First-principles data

Crystal & Space group & System & Theory & Remark & Result \\
\hline
triclinic sodium cobalt oxide Na$_4$CoO$_4$ & P-1, triclinic & N-on-O substitution (N$_{O}$) (site 4 of 4), 1 in 16 & RS-DDH & not the ground state & computed largest eigenvalue gap in the neighborhood of the Fermi level 3.415 eV; computed occupied-unoccupied gap 3.415 eV; net spin magnetization integrated over the cell 19 μB; highest spin magnetic moment among all atomic sites 3.207 μB \\
orthorhombic Al$_4$GeSiO$_{10}$ & Amm2, orthorhombic & neutral missing O atom (V$_{O}$) (site 1 of 6), 48-atom cell, from the pure elements & r²SCAN & - & E$_f$ 6.31 eV \\
La3Pd3Ge & Imm2 & (010) surface, 4.3 Å film & HSE & - & N(E) within ~0.2 eV of E$_F$ 0.642 states/eV per atom \\
orthorhombic CaAuZn$_3$ intermetallic & Cmcm, orthorhombic & (110) surface plane, 15.3 Å film & LDA & doubtful: it includes the strain energy of another functional's geometry & E$_{surf}$ 1.24 J/m^2 \\
CaYAuGe & F-43m & - & GGA-PBEsol & - & N(E) within ~0.2 eV of E$_F$ 0.337 states/eV per atom; average Fermi velocity 4.576 10⁵ m/s \\
orthorhombic Fe$_5$Pt$_2$PdNi$_2$ intermetallic & Pmmm, orthorhombic & (110) surface plane, 8.5 Å film & r²SCAN & - & electron work function 4.92 eV \\
ScIrRuAs2 & F222 & - & GGA-PBEsol & - & N(E) within ~0.4 eV of E$_F$ 0.464 states/eV per atom; alloy formation enthalpy from the I4/mmm parent compounds ScRu$_2$As$_2$ and ScIr$_2$As$_2$ -18.93 meV atom⁻¹ \\
Fe4CoAl & P4/mmm & neutral Al-on-Fe antisite (14-fold site), 24-atom cell & r²SCAN & - & N(E) within ~0.4 eV of E$_F$ 0.551 states/eV per atom; spin polarisation in the vicinity of the Fermi level -44.15 %; net spin magnetization integrated over the cell 45.03 μB; highest spin magnetic moment among all atomic sites 2.903 μB \\
tetragonal thorium iron germanide ThFe$_2$Ge$_2$ & I4/mmm, tetragonal & (101) surface plane, 3.8 Å film & HSE & - & N(E) within ~0.2 eV of E$_F$ 0.351 states/eV per atom; spin polarisation in the vicinity of the Fermi level 25.71 %; highest spin magnetic moment among all atomic sites 2.800 μB \\
Y4InS2 & P21/m & Sn substituting for In, 1 in 4 & PET-MAD-S 1.6 (machine-learned potential) & - & ΔE$_{sub}$ -0.48 eV \\
trigonal barium chromium oxide Ba$_5$Cr$_5$O$_{14}$ & P-3m1, trigonal & - & r²SCAN & not the ground state & E$_{form}$ -2.70 eV/atom \\
orthorhombic tantalum vanadium boride TaVB$_3$ & Cmcm, orthorhombic & (001) surface plane, 9.1 Å film & optB88-vdW & - & N(E) within ~0.2 eV of E$_F$ 0.311 states/eV per atom \\